Computed values

When Cu2Ga2SSe3 (space group C2) (at p = 1 GPa) is calculated with DFT (PBEsol) (remark: without LO-TO splitting), the highest Γ-point phonon frequency is 329 1/cm.
When Mg3S2Se (space group Cc) is calculated with DFT-LDA, the calculated energy band gap is 2.79 eV.
We ran r2SCAN meta-GGA on P5Y (space group P21/m) (-1.6% uniaxial deformation along [010]) and found that its calculated energy band gap is 0.33 eV.
We ran HSE06 hybrid DFT on BeHMgSb (space group P3m1) and found that its volume per atom is 15.4 Å3/atom.